Ti3TaC2 (No. 166) | r²SCAN+rVV10 | elongation of the equilibrium morphology: 1 | ECS flatness: 1.238 | average surface energy of the equilibrium crystal shape: 2.43 J m-2 | formation energy E_f of 5 nm NPs: -0.428 eV/atom
TbSbTe (No. 62) | r2SCAN | elongation of the equilibrium morphology: 1.05 | ECS flatness: 1.503 | fraction of the Wulff shape covered by the predominant {hkl} family: 41 % | average surface energy of the equilibrium crystal shape: 0.51 J m-2 | formation energy E_f of 5 nm NPs: -1.184 eV/atom | equilibrium morphology sphericity: 0.88
HfZr5N6 (No. 12) | r2SCAN | elongation of the equilibrium morphology: 1 | ECS flatness: 1 | average surface energy of the equilibrium crystal shape: 1.584 J m-2 | formation energy E_f of 5 nm NPs: -1.765 eV/atom | equilibrium morphology sphericity: 0.81
TiFe5 (No. 65) | r2SCAN | elongation of the equilibrium morphology: 1.01 | ECS flatness: 1.001 | fraction of the Wulff shape covered by the predominant {hkl} family: 27 % | average surface energy of the equilibrium crystal shape: 2.41 J m-2 | formation energy E_f of 5 nm NPs: 0.149 eV/atom | equilibrium morphology sphericity: 0.97
Ag2InGaS4 (I-4) | r²SCAN+rVV10 | elongation of the equilibrium morphology: 1.21 | ECS flatness: 1 | fraction of the Wulff shape covered by the predominant {hkl} family: 52 % | average surface energy of the equilibrium crystal shape: 0.59 J m-2 | formation energy E_f of 5 nm NPs: -0.479 eV/atom | equilibrium morphology sphericity: 0.92
Th3Si2S (No. 71) | r2SCAN | elongation of the equilibrium morphology: 1.01 | ECS flatness: 1.025 | average surface energy of the equilibrium crystal shape: 0.96 J m-2 | formation energy E_f of 5 nm NPs: -0.986 eV/atom | equilibrium morphology sphericity: 0.82
Zr2Cu2In (No. 136) | r2SCAN | elongation of the equilibrium morphology: 1 | ECS flatness: 1.005 | fraction of the Wulff shape covered by the predominant {hkl} family: 34 % | average surface energy of the equilibrium crystal shape: 1.80 J m-2 | formation energy E_f of 5 nm NPs: -0.097 eV/atom | equilibrium morphology sphericity: 0.97
CaFe2O6 (No. 162) | r2SCAN | elongation of the equilibrium morphology: 1 | average surface energy of the equilibrium crystal shape: 1.042 J m-2 | formation energy E_f of 5 nm NPs: -1.678 eV/atom
ErMgPd (No. 189) | r2SCAN | elongation of the equilibrium morphology: 1.02 | ECS flatness: 1 | fraction of the Wulff shape covered by the predominant {hkl} family: 44 % | average surface energy of the equilibrium crystal shape: 1.12 J m-2 | formation energy E_f of 5 nm NPs: -0.526 eV/atom | equilibrium morphology sphericity: 0.96
Ba2Cu4ThO8 (No. 65) | r2SCAN | elongation of the equilibrium morphology: 1.06 | ECS flatness: 1.36 | fraction of the Wulff shape covered by the predominant {hkl} family: 34 % | average surface energy of the equilibrium crystal shape: 0.814 J m-2 | formation energy E_f of 5 nm NPs: -1.920 eV/atom | equilibrium morphology sphericity: 0.91
Bi3RuO7 (No. 20) | r²SCAN+rVV10 | elongation of the equilibrium morphology: 1.006 | ECS flatness: 1.07 | fraction of the Wulff shape covered by the predominant {hkl} family: 30 % | average surface energy of the equilibrium crystal shape: 0.83 J m-2 | formation energy E_f of 5 nm NPs: -1.203 eV/atom | equilibrium morphology sphericity: 0.95
TiO (titanium(II) oxide) (No. 189) | r²SCAN+rVV10 | elongation of the equilibrium morphology: 1 | ECS flatness: 1.14 | fraction of the Wulff shape covered by the predominant {hkl} family: 57 % | average surface energy of the equilibrium crystal shape: 2.061 J m-2 | formation energy E_f of 5 nm NPs: -2.701 eV/atom | equilibrium morphology sphericity: 0.93